formula	space group	case	method	remark	result
YPd	Cmcm	-2.4% uniaxial strain along [010]	DFT-PBEsol	-	volume per atom 21.4 A^3/atom
tetragonal CsInF₂Cl₂	P4/mmm, tetragonal	-	RS-DDH	-	photon energy at which the absorption coefficient reaches 10 μm⁻¹ 7.725 eV; R at 589 nm 4.561 %; optical constant n at 589 nm 1.543; imaginary refractive index (589 nm) 0.000; optical constant n at 193 nm 1.697; imaginary refractive index (193 nm) 0.000
trigonal W₂MoGeC₄	P3m1, trigonal	ε_biax = +1% in the (112̄0) plane	mBEEF	-	electronic DOS in a window of about ±0.2 eV centered on the Fermi energy 0.483 states/eV per atom
orthorhombic BaCdAu₂Zn	F222, orthorhombic	-	optPBE-vdW	-	volume per atom 25.5 A^3/atom
monoclinic CaMg₃SnN₄	Cm, monoclinic	-	DFT-PBEsol	-	Voigt–Reuss–Hill shear modulus 50.06 GPa; Hill-averaged Young's modulus 129.4 GPa; Poisson's ratio (Voigt–Reuss–Hill average) 0.292; isotropic aggregate V_P 6.642 km/s; shear sound speed (polycrystalline) 3.600 km/s
tetragonal BaSrLa₄Ca₂O₁₀	I422, tetragonal	-	DFT-r2SCAN	-	volume per atom 16.5 A^3/atom
Ba2SnS4	P21/m	-	DFT-r2SCAN	-	mean clamped-ion dielectric constant 4.563; n_avg (long-wavelength limit, mean over directions) 2.136
cubic Kr	Pm3̄n, cubic	-	SevenNet-l3i5+D3(BJ) (machine-learned potential)	-	lowest q = 0 optical phonon frequency ν_opt (minus sign if imaginary) 14.47 cm-1
hexagonal IrCuZn₄Si₂	P6̄m2, hexagonal	-	DFT-PBEsol	-	C33 236.1 GPa; C44 28.89 GPa; Poisson's ratio (Voigt–Reuss–Hill average) 0.376; isotropic aggregate V_P 4.726 km/s; shear sound speed (polycrystalline) 2.108 km/s; elastic Debye temperature θ_D 292.6 K
orthorhombic IrAl₂	Immm, orthorhombic	-	rev-vdW-DF2	-	electronic DOS in a window of about ±0.2 eV centered on the Fermi energy 0.186 states/eV per atom; average Fermi velocity 7.675 10⁵ m/s; Drude plasma energy ħω_p averaged over directions 4.633 eV; direction-averaged ρλ 18.82 10⁻¹⁶ Ω m²
orthorhombic KLi₂F₃	Immm, orthorhombic	ε_biax = +0.8% in the (010) plane	HISS	-	volume per atom 11.6 A^3/atom
orthorhombic In₄GaPAs₄	Imm2, orthorhombic	uniaxial strain ε = -0.8% along [010]	DFT-r2SCAN	without LO-TO splitting	highest Γ-point phonon frequency 320 cm-1
tetragonal V₅RuSi₂	P4̄m2, tetragonal	-	r²SCAN+SOC	-	volume per atom 12.7 A^3/atom
CrB-type YSi	Cmcm, orthorhombic	uniaxial strain ε = -3% along [010]	DFT-r2SCAN	-	electronic DOS in a window of about ±0.2 eV centered on the Fermi energy 0.472 states/eV per atom; average Fermi velocity 4.782 10⁵ m/s; E_strained − E_unstrained 13.04 meV/atom; σ_uniaxial (tensile > 0) -6.555 GPa
orthorhombic Na₂ZnCl₄	Cmmm, orthorhombic	-	BEEF-vdW	-	theoretical E_g^dir 4.054 eV
tetragonal VZn₂Ga	P4/mmm, tetragonal	-	DFT-r2SCAN	without LO-TO splitting	highest Γ-point phonon frequency 276 cm-1
orthorhombic PbSnSe₂	Pmmn, orthorhombic	-	DFT-r2SCAN	-	volume per atom 28.4 A^3/atom
orthorhombic CN	Pnnm, orthorhombic	uniaxial strain ε = +1% along [010]	DFT-HSE06	-	theoretical bandgap 5.34 eV
NiAs-type IrSn	-	P = 3 GPa	DFT-PBEsol	-	electronic DOS in a window of about ±0.2 eV centered on the Fermi energy 0.379 states/eV per atom; average Fermi velocity 8.015 10⁵ m/s
rhombohedral In₄C₃	R3̄m, rhombohedral	-	DFT-HSE06	-	lowest q = 0 optical phonon frequency ν_opt (minus sign if imaginary) 67.62 cm-1
LaPdGaSi	R3m	-	MS2	-	electronic DOS in a window of about ±0.2 eV centered on the Fermi energy 0.430 states/eV per atom; average Fermi velocity 5.417 10⁵ m/s
tetragonal CaAl₂Cu₄	I4/mmm, tetragonal	-	DFT-PBEsol	-	electronic DOS in a window of about ±0.2 eV centered on the Fermi energy 0.332 states/eV per atom; Voigt–Reuss–Hill shear modulus 49.29 GPa; Hill-averaged Young's modulus 127.5 GPa; C11 181.6 GPa; C12 88.08 GPa; C13 44.31 GPa
Au2MgSiTe4	I-4	-	PET-MAD-S 1.6 (machine-learned potential)	-	formation energy from the elements -0.27 eV per atom
Ga3As2Sb	P3m1	-	DFT-HSE06	-	theoretical E_g^dir 0.301 eV